Calculated properties

| Compound | Space group | Case | Method | Remark | Result |
|---|---|---|---|---|---|
| cubic Al3Sc (scandium trialuminide) | Pm-3m | Cl hopping between interstitial positions, exposed to HCl and H2 at 1 bar each, extrapolated from infinite dilution, ignoring compound formation | r2SCAN+rVV10 + harmonic transition-state theory on rescaled r2SCAN geometries and vibrations | not checked against measurements | log₁₀ of the permeability Φ (atoms m⁻¹ s⁻¹) at 100 °C -45.8; log₁₀ of the permeability Φ (atoms m⁻¹ s⁻¹) at 400 °C -17.5; log₁₀ of the permeability Φ (atoms m⁻¹ s⁻¹) at 800 °C -4.3 |
| tetragonal IrO2 (iridium(IV) oxide) | P4_2/mnm | F hopping between interstitial positions, along the [001] axis of most rapid transport, exposed to HF and H2 at 1 bar each, treated as a dilute solid solution with no compound precipitation | RPBE + harmonic transition-state theory on rescaled r2SCAN geometries and vibrations | not checked against measurements | log₁₀ of the permeability Φ (atoms m⁻¹ s⁻¹) at 100 °C -53.6; log₁₀ of the permeability Φ (atoms m⁻¹ s⁻¹) at 400 °C -21.7; log₁₀ of the permeability Φ (atoms m⁻¹ s⁻¹) at 800 °C -6.8 |
| TiAl | P4/mmm | P migration by the interstitial mechanism, in the fastest direction, along [001], under 1 bar of P2, as if the solution stayed dilute and no compound formed | r2SCAN+rVV10 + harmonic transition-state theory on rescaled r2SCAN geometries and vibrations | not checked against measurements; run without spin, though r2SCAN would give the crystal moments | log₁₀ of the permeability Φ (atoms m⁻¹ s⁻¹) at 100 °C -3.1; log₁₀ of the permeability Φ (atoms m⁻¹ s⁻¹) at 400 °C 6.4; log₁₀ of the permeability Φ (atoms m⁻¹ s⁻¹) at 800 °C 10.8 |
| orthorhombic TiSi2 (titanium disilicide) | Fddd | O hopping between interstitial positions, a < b < c, along the fastest direction [100], p(O2) = 1 bar, assuming a dilute solution and no compound formation | PBEsol + harmonic transition-state theory on rescaled r2SCAN geometries and vibrations | not checked against measurements; reaching this path from the most stable site may cost more; beyond the dilute limit, so only a formal value | log₁₀ of the permeability Φ (atoms m⁻¹ s⁻¹) at 100 °C 24.3; log₁₀ of the permeability Φ (atoms m⁻¹ s⁻¹) at 400 °C 21.4; log₁₀ of the permeability Φ (atoms m⁻¹ s⁻¹) at 800 °C 20.2 |
| cubic Pt (platinum) | Fm-3m | B hopping between interstitial positions, exposed to B2H6 and H2 at 1 bar each, extrapolated from infinite dilution, ignoring compound formation | RPBE + harmonic transition-state theory on rescaled r2SCAN geometries and vibrations | the same calculation in r2SCAN missed its lab check on diffusivities; run without spin, though r2SCAN would give the crystal moments; beyond the dilute limit, so only a formal value | log₁₀ of the permeability Φ (atoms m⁻¹ s⁻¹) at 100 °C 18.5; log₁₀ of the permeability Φ (atoms m⁻¹ s⁻¹) at 400 °C 22.7; log₁₀ of the permeability Φ (atoms m⁻¹ s⁻¹) at 800 °C 24.7 |
| hexagonal Co (cobalt metal) | P6_3/mmc | B hopping between interstitial positions, FM, fastest axis, in the (001) plane, p_B2H6 = p_H2 = 1 bar, dilute approx., compound phases excluded | RPBE + harmonic transition-state theory | this method missed its lab check on diffusivities | log₁₀ of the permeability Φ (atoms m⁻¹ s⁻¹) at 100 °C 8.9 |
| cubic Mo (molybdenum) | Im-3m | Br hopping between interstitial positions, exposed to HBr and H2 at 1 bar each, extrapolated from infinite dilution, ignoring compound formation | r2SCAN+rVV10 + harmonic transition-state theory on rescaled r2SCAN geometries and vibrations | not checked against measurements; the small cell strains the interstitial, raising its energy; the small cell strains the saddle, raising its energy; rough, as the barrier is comparable to kT | log₁₀ of the permeability Φ (atoms m⁻¹ s⁻¹) at 100 °C -107.3; log₁₀ of the permeability Φ (atoms m⁻¹ s⁻¹) at 400 °C -52.2; log₁₀ of the permeability Φ (atoms m⁻¹ s⁻¹) at 800 °C -26.6 |
| cubic Ir (iridium) | Fm-3m | F hopping between interstitial positions, exposed to F2 at 1 bar, extrapolated from infinite dilution, ignoring compound formation | r2SCAN + harmonic transition-state theory | not checked against measurements | log₁₀ of the permeability Φ (atoms m⁻¹ s⁻¹) at 100 °C -58.2; log₁₀ of the permeability Φ (atoms m⁻¹ s⁻¹) at 400 °C -24.1; log₁₀ of the permeability Φ (atoms m⁻¹ s⁻¹) at 800 °C -8.2 |
| cubic Cu (copper) | Fm-3m | F hopping between interstitial positions, exposed to HF and H2 at 1 bar each, extrapolated from infinite dilution, ignoring compound formation | PBEsol + harmonic transition-state theory on rescaled r2SCAN geometries and vibrations | not checked against measurements | log₁₀ of the permeability Φ (atoms m⁻¹ s⁻¹) at 100 °C -30.8; log₁₀ of the permeability Φ (atoms m⁻¹ s⁻¹) at 400 °C -9.1; log₁₀ of the permeability Φ (atoms m⁻¹ s⁻¹) at 800 °C 1.1 |
| cubic CoSi (cobalt monosilicide) | P2_13 | O hopping between interstitial positions, exposed to H2O and H2 at 1 bar each, extrapolated from infinite dilution, ignoring compound formation | r2SCAN + harmonic transition-state theory | not checked against measurements | log₁₀ of the permeability Φ (atoms m⁻¹ s⁻¹) at 100 °C -42.2; log₁₀ of the permeability Φ (atoms m⁻¹ s⁻¹) at 400 °C -14.4; log₁₀ of the permeability Φ (atoms m⁻¹ s⁻¹) at 800 °C -1.4 |
| cubic NiAl (nickel monoaluminide) | Pm-3m | P hopping between interstitial positions, exposed to P2 at 1 bar, extrapolated from infinite dilution, ignoring compound formation | r2SCAN+rVV10 + harmonic transition-state theory on rescaled r2SCAN geometries and vibrations | not checked against measurements | log₁₀ of the permeability Φ (atoms m⁻¹ s⁻¹) at 100 °C -28.2; log₁₀ of the permeability Φ (atoms m⁻¹ s⁻¹) at 400 °C -7.7; log₁₀ of the permeability Φ (atoms m⁻¹ s⁻¹) at 800 °C 1.7 |
| tetragonal Al3Ru2 | I4/mmm | Cl hopping between interstitial positions, fastest direction, in the (001) plane, at 1 bar Cl2, assuming a dilute solution and no compound formation | PBEsol + harmonic transition-state theory on rescaled r2SCAN geometries and vibrations | not checked against measurements; reaching this path from the most stable site may cost more | log₁₀ of the permeability Φ (atoms m⁻¹ s⁻¹) at 100 °C -57.2; log₁₀ of the permeability Φ (atoms m⁻¹ s⁻¹) at 400 °C -24.0; log₁₀ of the permeability Φ (atoms m⁻¹ s⁻¹) at 800 °C -8.6 |
| tetragonal CuAl2 (copper dialuminide) | I4/mcm | F hopping between interstitial positions, along the fastest direction [001], p(F2) = 1 bar, assuming a dilute solution and no compound formation | PBEsol + harmonic transition-state theory on rescaled r2SCAN geometries and vibrations | not checked against measurements; beyond the dilute limit, so only a formal value | log₁₀ of the permeability Φ (atoms m⁻¹ s⁻¹) at 100 °C 53.0; log₁₀ of the permeability Φ (atoms m⁻¹ s⁻¹) at 400 °C 37.5; log₁₀ of the permeability Φ (atoms m⁻¹ s⁻¹) at 800 °C 30.3 |
| cubic PtAl2 (platinum dialuminide) | Fm-3m | O hopping between interstitial positions, exposed to H2O and H2 at 1 bar each, extrapolated from infinite dilution, ignoring compound formation | r2SCAN+rVV10 + harmonic transition-state theory on rescaled r2SCAN geometries and vibrations | not checked against measurements; a lower, broken-up form of the interstitial isn't counted | log₁₀ of the permeability Φ (atoms m⁻¹ s⁻¹) at 100 °C 10.2; log₁₀ of the permeability Φ (atoms m⁻¹ s⁻¹) at 400 °C 14.8; log₁₀ of the permeability Φ (atoms m⁻¹ s⁻¹) at 800 °C 17.1 |
| orthorhombic TiSi (titanium monosilicide) | Pnma | F hopping between interstitial positions, along the fastest direction [010], p(F2) = 1 bar, assuming a dilute solution and no compound formation | RPBE + harmonic transition-state theory on rescaled r2SCAN geometries and vibrations | not checked against measurements | log₁₀ of the permeability Φ (atoms m⁻¹ s⁻¹) at 100 °C 8.6; log₁₀ of the permeability Φ (atoms m⁻¹ s⁻¹) at 400 °C 12.7; log₁₀ of the permeability Φ (atoms m⁻¹ s⁻¹) at 800 °C 14.6 |
| tetragonal Ti2N (dititanium nitride) | P4_2/mnm | C hopping between interstitial positions, kick-out configuration with C in place of N at the energy minimum, transport along the fastest axis [001], CH4/H2 atmosphere with 1 bar of each gas, hypothetical dilute solution with no compound forming | RPBE + harmonic transition-state theory on rescaled r2SCAN geometries and vibrations | not checked against measurements; the lowest interstitial has a host atom off its site, which may take a high barrier to reach; in the undisturbed crystal it would dissolve less, bind to vacancies much more strongly and perhaps move faster; reaching this path from the most stable site may cost more; beyond the dilute limit, so only a formal value | log₁₀ of the permeability Φ (atoms m⁻¹ s⁻¹) at 400 °C 16.3; log₁₀ of the permeability Φ (atoms m⁻¹ s⁻¹) at 800 °C 20.7 |
| cubic RuAl (ruthenium monoaluminide) | Pm-3m | F hopping between interstitial positions, exposed to F2 at 1 bar, extrapolated from infinite dilution, ignoring compound formation | r2SCAN+rVV10 + harmonic transition-state theory on rescaled r2SCAN geometries and vibrations | not checked against measurements; rough, as the barrier is comparable to kT | log₁₀ of the permeability Φ (atoms m⁻¹ s⁻¹) at 100 °C 4.9; log₁₀ of the permeability Φ (atoms m⁻¹ s⁻¹) at 400 °C 10.8; log₁₀ of the permeability Φ (atoms m⁻¹ s⁻¹) at 800 °C 13.6 |
| hexagonal TaN (tantalum(III) nitride) | P-6m2 | C hopping between interstitial positions, at rest C takes a site of N and pushes that atom out, in the fastest direction, within the (001) plane, under 1 bar each of CH4 and H2, as if the solution stayed dilute and no compound formed | PBEsol + harmonic transition-state theory on rescaled r2SCAN geometries and vibrations | not checked against measurements; a lower path may have been missed | log₁₀ of the permeability Φ (atoms m⁻¹ s⁻¹) at 100 °C -93.9; log₁₀ of the permeability Φ (atoms m⁻¹ s⁻¹) at 400 °C -39.5; log₁₀ of the permeability Φ (atoms m⁻¹ s⁻¹) at 800 °C -14.1 |
| RuSi | Pm-3m | F migration by the interstitial mechanism, under 1 bar of F2, as if the solution stayed dilute and no compound formed | RPBE + harmonic transition-state theory on rescaled r2SCAN geometries and vibrations | not checked against measurements | log₁₀ of the permeability Φ (atoms m⁻¹ s⁻¹) at 100 °C -26.3; log₁₀ of the permeability Φ (atoms m⁻¹ s⁻¹) at 400 °C -6.5; log₁₀ of the permeability Φ (atoms m⁻¹ s⁻¹) at 800 °C 2.8 |
| RhAl | Pm-3m | H migration by the interstitial mechanism, no tunneling, under 1 bar of H2, as if the solution stayed dilute and no compound formed | r2SCAN + harmonic transition-state theory | not checked against measurements | log₁₀ of the permeability Φ (atoms m⁻¹ s⁻¹) at 100 °C -4.6; log₁₀ of the permeability Φ (atoms m⁻¹ s⁻¹) at 400 °C 6.1; log₁₀ of the permeability Φ (atoms m⁻¹ s⁻¹) at 800 °C 11.1 |
| TiN | Fm-3m | B migration by the interstitial mechanism, under 1 bar each of B2H6 and H2, as if the solution stayed dilute and no compound formed | PBEsol + harmonic transition-state theory on rescaled r2SCAN geometries and vibrations | not checked against measurements | log₁₀ of the permeability Φ (atoms m⁻¹ s⁻¹) at 100 °C -51.9; log₁₀ of the permeability Φ (atoms m⁻¹ s⁻¹) at 400 °C -16.4; log₁₀ of the permeability Φ (atoms m⁻¹ s⁻¹) at 800 °C 0.1 |
| cubic Pd (palladium) | Fm-3m | O hopping between interstitial positions, exposed to H2O and H2 at 1 bar each, extrapolated from infinite dilution, ignoring compound formation | PBEsol + harmonic transition-state theory on rescaled r2SCAN geometries and vibrations | the same calculation in r2SCAN missed its lab check on diffusivities; run without spin, though r2SCAN would give the crystal moments | log₁₀ of the permeability Φ (atoms m⁻¹ s⁻¹) at 100 °C -35.0; log₁₀ of the permeability Φ (atoms m⁻¹ s⁻¹) at 400 °C -10.2; log₁₀ of the permeability Φ (atoms m⁻¹ s⁻¹) at 800 °C 1.4 |
| hexagonal NbN (niobium(III) nitride) | P-6m2 | H hopping between interstitial positions, direction of maximum diffusivity [001], in H2 at 1 bar, extrapolated from infinite dilution, quantum tunneling and compound phases not considered | r2SCAN+rVV10 + harmonic transition-state theory on rescaled r2SCAN geometries and vibrations | not checked against measurements | log₁₀ of the permeability Φ (atoms m⁻¹ s⁻¹) at 100 °C -8.4; log₁₀ of the permeability Φ (atoms m⁻¹ s⁻¹) at 400 °C 4.2; log₁₀ of the permeability Φ (atoms m⁻¹ s⁻¹) at 800 °C 10.0 |
| cubic Ni3Si (trinickel silicide) | Pm-3m | H hopping between interstitial positions, 1 × 10⁵ Pa H2, excl. tunneling, ideal dilute solution assumed with no compound forming | PBEsol + harmonic transition-state theory on rescaled r2SCAN geometries and vibrations | not checked against measurements; beyond the dilute limit, so only a formal value | log₁₀ of the permeability Φ (atoms m⁻¹ s⁻¹) at 100 °C 5.5; log₁₀ of the permeability Φ (atoms m⁻¹ s⁻¹) at 400 °C 11.9 |
| cubic Fe (elemental iron) | Im-3m | C hopping between interstitial positions, ferromagnetic state, at 1 bar CH4 and 1 bar H2, dilute-solution approximation, ignoring compound formation | PBEsol + harmonic transition-state theory on rescaled RPBE geometries and vibrations | the same calculation in RPBE missed its lab check on diffusivities | log₁₀ of the permeability Φ (atoms m⁻¹ s⁻¹) at 100 °C -6.4; log₁₀ of the permeability Φ (atoms m⁻¹ s⁻¹) at 400 °C 8.8; log₁₀ of the permeability Φ (atoms m⁻¹ s⁻¹) at 800 °C 16.2 |
| cubic AlOs | Pm-3m | C hopping between interstitial positions, exposed to CH4 and H2 at 1 bar each, extrapolated from infinite dilution, ignoring compound formation | PBEsol + harmonic transition-state theory on rescaled r2SCAN geometries and vibrations | not checked against measurements | log₁₀ of the permeability Φ (atoms m⁻¹ s⁻¹) at 100 °C -29.9; log₁₀ of the permeability Φ (atoms m⁻¹ s⁻¹) at 400 °C -4.2; log₁₀ of the permeability Φ (atoms m⁻¹ s⁻¹) at 800 °C 8.0 |
| TaC | Fm-3m | F migration by the interstitial mechanism, at rest F takes a site of C and pushes that atom out, under 1 bar each of HF and H2, as if the solution stayed dilute and no compound formed | RPBE + harmonic transition-state theory on rescaled r2SCAN geometries and vibrations | not checked against measurements; one saddle of the network is mostly a move of host atoms, with an assumed prefactor | log₁₀ of the permeability Φ (atoms m⁻¹ s⁻¹) at 100 °C -76.3; log₁₀ of the permeability Φ (atoms m⁻¹ s⁻¹) at 400 °C -34.5; log₁₀ of the permeability Φ (atoms m⁻¹ s⁻¹) at 800 °C -15.1 |
| cubic Rh (elemental rhodium) | Fm-3m | H hopping between interstitial positions, 1 × 10⁵ Pa H2, excl. tunneling, ideal dilute solution assumed with no compound forming | r2SCAN + harmonic transition-state theory | this method missed its lab check on activation energies | log₁₀ of the permeability Φ (atoms m⁻¹ s⁻¹) at 100 °C 10.2; log₁₀ of the permeability Φ (atoms m⁻¹ s⁻¹) at 400 °C 14.3; log₁₀ of the permeability Φ (atoms m⁻¹ s⁻¹) at 800 °C 16.2 |
| orthorhombic RhSi (rhodium monosilicide) | Pnma | H hopping between interstitial positions, near-isotropic, value for the fastest direction, excluding tunneling, 1 bar H2 atmosphere, hypothetical dilute solution without compound formation | RPBE + harmonic transition-state theory on rescaled r2SCAN geometries and vibrations | not checked against measurements | log₁₀ of the permeability Φ (atoms m⁻¹ s⁻¹) at 100 °C 3.5; log₁₀ of the permeability Φ (atoms m⁻¹ s⁻¹) at 400 °C 10.5; log₁₀ of the permeability Φ (atoms m⁻¹ s⁻¹) at 800 °C 13.8 |
| cubic AuAl2 (gold dialuminide) | Fm-3m | F hopping between interstitial positions, exposed to F2 at 1 bar, extrapolated from infinite dilution, ignoring compound formation | r2SCAN + harmonic transition-state theory | not checked against measurements; the barrier differs much at the rougher settings that chose the path; in at least one functional the barrier is too small to resolve; beyond the dilute limit, so only a formal value | log₁₀ of the permeability Φ (atoms m⁻¹ s⁻¹) at 100 °C 42.4; log₁₀ of the permeability Φ (atoms m⁻¹ s⁻¹) at 400 °C 31.9; log₁₀ of the permeability Φ (atoms m⁻¹ s⁻¹) at 800 °C 27.1 |
| cubic Ni3Al (trinickel aluminide) | Pm-3m | C hopping between interstitial positions, exposed to CH4 and H2 at 1 bar each, extrapolated from infinite dilution, ignoring compound formation | RPBE + harmonic transition-state theory on rescaled r2SCAN geometries and vibrations | not checked against measurements; run without spin, though r2SCAN would give the crystal moments | log₁₀ of the permeability Φ (atoms m⁻¹ s⁻¹) at 100 °C -17.2 |
| cubic Al (aluminium) | Fm-3m | F hopping between interstitial positions, exposed to HF and H2 at 1 bar each, extrapolated from infinite dilution, ignoring compound formation | RPBE + harmonic transition-state theory on rescaled r2SCAN geometries and vibrations | not checked against measurements | log₁₀ of the permeability Φ (atoms m⁻¹ s⁻¹) at 100 °C -0.4; log₁₀ of the permeability Φ (atoms m⁻¹ s⁻¹) at 400 °C 7.9; log₁₀ of the permeability Φ (atoms m⁻¹ s⁻¹) at 800 °C 11.8 |